formula; space group; functional; result
cubic CaGa2O4; Fd-3m, no. 227; hybrid DFT (HSE06); calculated energy gap 4.55 eV
triclinic CuNiF5; P-1, no. 2; r2SCAN+U; energy offset ΔE to the next same-spin valence band 0.40 eV